KInS (space group Cmcm), (001) surface, 15.0 Å film by HSE (remark: doubtful: it includes the strain energy of another functional's geometry) -> surface energy γ 0.20 J/m²
In3Ga3SSe5 (space group Cm), free-standing 2D crystal, 1-layer by r²SCAN+rVV10 (remark: doubtful) -> ionisation energy 6.10 eV
Ti4Mo2CoNi (space group I4/mmm) by EAM (force field) -> G_Hill 59.04 GPa, Young's modulus (Voigt–Reuss–Hill average) 155.4 GPa, maximum zone-centre phonon frequency ω_max of the modelled cell 280.6 cm⁻¹, Poisson's ratio (Hill) 0.317, longitudinal wave speed cL in a polycrystal 5.731 km s⁻¹, aggregate shear-wave velocity VS 2.970 km s⁻¹
Ni2CuIn (100) surface (space group I-4m2), 7.5 Å slab by DFT-LDA -> E_vac − EF 4.74 eV
Sr2NiGe (space group R3m) by DFT-LDA -> N(E) within ~0.4 eV of EF 0.854 states/eV per atom
Mo3Ga3B (space group Imm2) by HSE12s -> calculated bandgap 0.00 eV
FePd8 (space group I4/mmm), neutral Pd vacancy (next to 1 Fe and 11 Pd), 27-atom cell by HSEsol (remark: doubtful) -> cell spin magnetic moment 18.89 μ_B
Pb7Sn2 (space group P-31m) by r²SCAN -> mean atomic volume 30.4 Å³/atom
Sc8Hf2Zr (space group P-1), Ti substituting for Sc (next to 2 Hf, 9 Sc and 1 Zr), 1 in 24 by MACE-MPA-0 (machine-learned potential) -> substitution energy 0.25 eV
Ca2PbSnO6 (010) surface (space group P21/c), 8.7 Å slab by SevenNet-0+D3(BJ) (machine-learned potential) -> surface energy γ 1.32 J/m²
stannite copper cadmium tin selenide (space group I-42m) by HISS -> calculated HOMO-LUMO energy gap ΔEHL 1.217 eV
Ga8Al3 (space group C2/m) by PET-OMAD-S (machine-learned potential) (remark: doubtful: it relaxed to a cell whose proportions differ from the given one's by over 8%) -> heat of formation 0.03 eV per atom
Sc7Co2Se2 (010) surface (space group Imm2), 6.9 Å slab by MACE-MPA-0 (machine-learned potential) -> surface energy γ 1.61 J/m²
potassium astatide (KAt) (space group Fm-3m) by r²SCAN -> mean atomic volume 48.2 Å³/atom
Ba2CaB2Se5S (space group P1) by HSE -> mean atomic volume 27.2 Å³/atom
SrAuAl (space group Pnma) by HSE (remark: doubtful: it includes the strain energy of another functional's geometry) -> heat of formation -0.60 eV per atom
Ga3Al3AsSb5 (space group P3m1), neutral Ga_Al (site 3 of 3), supercell size: 36 atoms by r²SCAN -> mean radial shift ⟨Δr⟩ of the defect's first neighbours (negative if inward) 0.007 Å, largest atomic shift in the host crystal 0.014 Å
Ag2CuPS4 (space group Aem2) by r²SCAN -> mean atomic volume 19.9 Å³/atom
Ta4N5 (space group I4/m), (100) surface, 13.6 Å film by MACE-MPA-0 (machine-learned potential) -> surface energy γ 1.86 J/m²
RuIr2Si2 (0001) surface (space group P-3m1), 10.2 Å slab by MACE-MPA-0 (machine-learned potential) -> surface energy γ 2.17 J/m²
LaPtPdIn (space group P63mc), (10-10) surface, 4.0 Å film by GGA-PBEsol -> E_vac − EF 3.26 eV
Si2CGe (100) surface (space group Fmm2), 12.2 Å slab by HSE -> calculated bandgap 1.34 eV
BaAuZn2Ge (space group I4mm), neutral Zn-on-Ge antisite, 25-atom cell by r²SCAN -> mean radial shift ⟨Δr⟩ of the defect's first neighbours (negative if inward) 0.184 Å, largest atomic shift in the host crystal 0.194 Å
RhCu4Ag4 (space group I4/mmm) by r²SCAN -> heat of formation 0.15 eV per atom